With harmonic transition-state theory on rev-vdW-DF2, we obtain for the reaction Mo(CH3C(CH2)(CH3)N)((CH3)3CN)(N(CH3)2)2* → Mo((CH3)3CN)(N(CH3)2)2* + CH3C(CH2)(CH3)N* on Mo(111) (remark: this method missed its lab check on barriers; further bonds break past the saddle) a log₁₀ of the forward rate constant kf (s⁻¹) at 200 °C of 10.6, a log₁₀ of the forward rate constant kf (s⁻¹) at 300 °C of 11.0, a log₁₀ of the forward rate constant kf (s⁻¹) at 400 °C of 11.3 and a common logarithm of the rate constant of the back reaction in s⁻¹ per site, at 300 °C and unit coverages of -4.8.

With harmonic transition-state theory on optB88-vdW//rev-vdW-DF2, we obtain for the reaction Hdmap* → dmap* + H* on Al/Ni-terminated NiAl(110) (Hdmap: 1-dimethylamino-2-propanol, dmap: 1-dimethylamino-2-propoxide) (remark: the same calculation in rev-vdW-DF2 missed its lab check on barriers) a log₁₀ of the forward rate constant kf (s⁻¹) at 200 °C of 10.0, a log₁₀ of the forward rate constant kf (s⁻¹) at 300 °C of 10.3, a log₁₀ of the forward rate constant kf (s⁻¹) at 400 °C of 10.6, a common logarithm of the rate constant of the back reaction in s⁻¹ per site, at 300 °C and unit coverages of 3.5 and a log10 of the reactive sticking coefficient at 300 °C of 0.0.

With harmonic transition-state theory on RPBE//rev-vdW-DF2, we obtain for SiBr3Cl* → SiBr2Cl* + Br* on the Si-terminated C54-TiSi2(111) surface (remark: the reactant is unbound in this method, so this means little) a log₁₀ of the forward rate constant kf (s⁻¹) at 200 °C of 6.1, a log₁₀ of the forward rate constant kf (s⁻¹) at 300 °C of 7.3 and a log₁₀ of the forward rate constant kf (s⁻¹) at 400 °C of 8.1.

Calculations on the ligand detachment step from AlH2(hfac)* to AlH2* + hfac* at the Rh(111) surface (hfac: hexafluoroacetylacetonate) with harmonic transition-state theory on r2SCAN+rVV10//rev-vdW-DF2 (remark: the same calculation in rev-vdW-DF2 missed its lab check on barriers; only an estimate, as no saddle converged; the slab's lower magnetic state isn't used) yield a log₁₀ of the forward rate constant kf (s⁻¹) at 200 °C of -0.4, a log₁₀ of the forward rate constant kf (s⁻¹) at 300 °C of 2.0, a log₁₀ of the forward rate constant kf (s⁻¹) at 400 °C of 3.6 and a log10 of the reactive sticking coefficient at 300 °C of 0.0.

Calculations on the reaction Rh(CH2CHCH2)3* → Rh(CH2CHCH2)2(CH2CCH2)* + H* on Si-terminated MnP-type RhSi(011) (axes b < a < c) with harmonic transition-state theory on RPBE//rev-vdW-DF2 yield a log₁₀ of the forward rate constant kf (s⁻¹) at 200 °C of 2.8, a log₁₀ of the forward rate constant kf (s⁻¹) at 300 °C of 4.7, a log₁₀ of the forward rate constant kf (s⁻¹) at 400 °C of 6.0, a common logarithm of the rate constant of the back reaction in s⁻¹ per site, at 300 °C and unit coverages of 2.6 and a log10 of the reactive sticking coefficient at 300 °C of -11.9.

Calculations on *CH3CH2O → *CH3CHO + *H over Ru(0001) with harmonic transition-state theory on RPBE//rev-vdW-DF2 yield a log₁₀ of the forward rate constant kf (s⁻¹) at 200 °C of 5.0, a log₁₀ of the forward rate constant kf (s⁻¹) at 300 °C of 6.4, a log₁₀ of the forward rate constant kf (s⁻¹) at 400 °C of 7.3 and a common logarithm of the rate constant of the back reaction in s⁻¹ per site, at 300 °C and unit coverages of 7.4.

With harmonic transition-state theory on optB88-vdW//rev-vdW-DF2, we obtain for the CH3NH2* → CH3NH* + H* step on the Si-terminated PtSi(011) slab (axes b < a < c) (remark: the same calculation in rev-vdW-DF2 missed its lab check on barriers) a log₁₀ of the forward rate constant kf (s⁻¹) at 200 °C of 4.8, a log₁₀ of the forward rate constant kf (s⁻¹) at 300 °C of 6.2, a log₁₀ of the forward rate constant kf (s⁻¹) at 400 °C of 7.2, a common logarithm of the rate constant of the back reaction in s⁻¹ per site, at 300 °C and unit coverages of -0.4 and a log10 of the reactive sticking coefficient at 300 °C of 0.0.

With harmonic transition-state theory on r2SCAN+rVV10//rev-vdW-DF2, we obtain for dissociation of adsorbed CNH into CN* and H* on Al-terminated θ-CuAl2(001) (remark: the same calculation in rev-vdW-DF2 missed its lab check on barriers; the surface itself rearranges) a log₁₀ of the forward rate constant kf (s⁻¹) at 200 °C of 4.2, a log₁₀ of the forward rate constant kf (s⁻¹) at 300 °C of 5.9, a log₁₀ of the forward rate constant kf (s⁻¹) at 400 °C of 7.1 and a common logarithm of the rate constant of the back reaction in s⁻¹ per site, at 300 °C and unit coverages of 3.0.